Calculated properties

crystal  symmetry  case  theory  remark  result
CaGe  Cmcm  +3% biaxial strain in the (001) plane  r2SCAN meta-GGA  -  density of states within about 0.2 eV of the Fermi energy 0.383 states/eV per atom; E_strain 14.46 meV/atom; avg. in-plane stress (+ = tension) 3.005 GPa
hexagonal Al2Ti  P6/mmm  -  HSE06 hybrid DFT  -  softest optical mode frequency at q = 0 (negative if unstable) 106.6 1/cm
rhombohedral ordered Cd0.8Zn0.2Se  R-3m  -  DFT-LDA  doubtful: it includes the strain energy of another functional's geometry  formation energy -0.4 eV per atom
2H-niobium disulfide  -  +3% uniaxial strain along [11-20]  r²SCAN+D3(BJ)  -  density of states within about 0.2 eV of the Fermi energy 0.909 states/eV per atom; E_strain 8.242 meV/atom; applied uniaxial stress (σ > 0 for tension) 4.403 GPa
hexagonal AgNi6Sb  P-6m2  on the lattice of Ni6InSb  PBEsol+SOC  -  computed electronic band gap 0.0 eV
trigonal ordered Hf0.5Zr0.5S2  P-3m1  +0.75% biaxial strain in the (0001) plane  rev-vdW-DF2  -  E_strain 1.200 meV/atom; avg. in-plane stress (+ = tension) 1.177 GPa
trigonal VMn3Se8  P-3m1  -  r²SCAN+rVV10  -  density of states within about 0.4 eV of the Fermi energy 0.363 states/eV per atom; spin polarization near the Fermi level 76.23 %; maximum zone-centre phonon frequency ω_max of the modelled cell 288.0 1/cm; maximum site-projected spin moment 3.413 μB; E_mix (ref. MnSe2 and VSe2, both P-3m1) 3.757 meV/atom
LiClF2  P63/mmc  -  HSE06 hybrid DFT  -  computed lowest direct band-gap energy E_dir 3.645 eV
orthorhombic Al7Cu  Fmmm  -  HSE06 hybrid DFT  -  density of states within about 0.2 eV of the Fermi energy 0.298 states/eV per atom
CaMgAuAl  Cmc21  -  HSE06 hybrid DFT  doubtful: it includes the strain energy of another functional's geometry  formation energy -0.5 eV per atom
AuAlS2  R-3m  -  r²SCAN+D3(BJ)  -  directional harmonic mean hole mass ⟨1/m_h*⟩⁻¹ 0.617 m_0
rhombohedral Ga5NP4  R3m  -  DFT (PBEsol)  -  computed electronic band gap 0.0 eV
rhombohedral Zn3CaSeTe3  R3m  +0.8% biaxial strain in the (0001) plane  DFT (PBEsol)  -  computed electronic band gap 1.3 eV
tetragonal ordered Hf0.5Zr0.5RhAs  P-4m2  -  HSE06 hybrid DFT  -  computed lowest direct band-gap energy E_dir 1.542 eV
orthorhombic Ga2SrS2Se2  Cccm  -  r2SCAN meta-GGA  without LO-TO splitting  ω_max(Γ) 378 1/cm
rhombohedral IrV2C  R3m  -  DFT-LDA  -  computed electronic band gap 0.0 eV